Simulation summary

According to BEEF-vdW on rescaled rev-vdW-DF2 geometries, a single Br-for-Si substitution 2.8 Å deep in the Si/Ti-terminated C54-TiSi2(131) slab (lattice parameters a < b < c) (remark: the same calculation in rev-vdW-DF2 missed its lab check on pure metals) has a Br-for-Si substitutional energy with μ(Br) = E(HBr, gas) − ½E(H2, gas) and μ(Si) = E(solid Si) per atom of 2.24 eV and a segregation energy ΔE_seg referenced to a like site 4.6 Å beneath the surface (negative values favour this site) of 0.10 eV. According to DFT (r2SCAN), Li_Zr in a-Cu50Zr50 (average over sites) (remark: not checked against measurements; a learned potential made the glass; only 1 site gave a value) has a substitutional formation energy referenced to bulk Li and bulk Zr of 0.68 eV. At the RPBE on rescaled rev-vdW-DF2 geometries level, substitutional Rh at a site 2.3 Å below the Ru(10-11) surface (remark: the same calculation in rev-vdW-DF2 missed its lab check on pure metals) shows a substitution energy of Rh for Ru relative to bulk Rh and bulk Ru of 0.15 eV and a segregation energy ΔE_seg referenced to a like site 4.4 Å beneath the surface (negative values favour this site) of 0.17 eV. According to RPBE on r2SCAN geometries, Li_Ta in a-Ta4N (average over sites) (remark: not checked against measurements; a learned potential made the glass) has a substitutional formation energy referenced to bulk Li and bulk Ta of 0.75 eV. At the rev-vdW-DF2 level, substitutional Zn on one Al site 2.9 Å below the Al-terminated NiAl(100) surface (remark: this method missed its lab check on pure metals; the clean slab may be magnetic) shows a substitution energy of Zn for Al relative to bulk Zn and bulk Al of 0.67 eV. According to r2SCAN+rVV10 on rescaled rev-vdW-DF2 geometries, substitutional Mg at a site 2.5 Å below the Mo(111) surface (remark: the same calculation in rev-vdW-DF2 missed its lab check on pure metals) has a substitution energy of Mg for Mo relative to bulk Mg and bulk Mo of 1.37 eV and a segregation energy ΔE_seg referenced to a like site 5.2 Å beneath the surface (negative values favour this site) of -0.04 eV. According to BEEF-vdW on rescaled rev-vdW-DF2 geometries, Ge in place of one Co atom in the top plane of the Co/Si-terminated CoSi2(110) surface (remark: the same calculation in rev-vdW-DF2 missed its lab check on pure metals) has a reaction energy for substituting Ge for Co, consuming solid Ge and forming ferromagnetic solid Co of 0.53 eV and a segregation energy ΔE_seg referenced to a like site 3.8 Å beneath the surface (negative values favour this site) of -1.96 eV. According to BEEF-vdW on rescaled rev-vdW-DF2 geometries, I in place of one Si atom in the top plane of the Mo/Si-terminated tetragonal MoSi2(110) surface (I relaxes off the site) (remark: the same calculation in rev-vdW-DF2 missed its lab check on pure metals) has an I-for-Si substitutional energy with μ(I) = E(HI, gas) − ½E(H2, gas) and μ(Si) = E(solid Si) per atom of -0.84 eV and a segregation energy ΔE_seg referenced to a like site 4.5 Å beneath the surface (negative values favour this site) of -5.62 eV. According to rev-vdW-DF2, Si-terminated Mo3Si(110) with one Si atom in the surface plane replaced by Pd (remark: this method missed its lab check on pure metals) has a substitution energy of Pd for Si relative to bulk Pd and bulk Si of 1.35 eV and a segregation energy ΔE_seg referenced to a like site 3.2 Å beneath the surface (negative values favour this site) of 0.06 eV. At the r2SCAN+rVV10 on rescaled rev-vdW-DF2 geometries level, a single Rh-for-Co substitution 4.3 Å under the mixed Co–Si termination of CoSi(100) (remark: the same calculation in rev-vdW-DF2 missed its lab check on pure metals; the slab may have a lower magnetic state; the clean slab may be magnetic) shows a reaction energy for substituting Rh for Co, consuming solid Rh and forming ferromagnetic solid Co of -0.20 eV. According to rev-vdW-DF2, S_Ta in ε-TaN(10-11) (N termination, site depth 3.3 Å) (remark: this method missed its lab check on pure metals) has an E_sub (S from H2S(g) − H2(g), Ta to Ta(s)) of 4.97 eV. At the DFT (r2SCAN) level, B on Nb's site in amorphous Ni60Nb40 (mean over sites) (remark: not checked against measurements; a learned potential made the glass; only 2 sites gave a value) shows a substitutional formation energy referenced to bulk B and bulk Nb of 1.16 eV.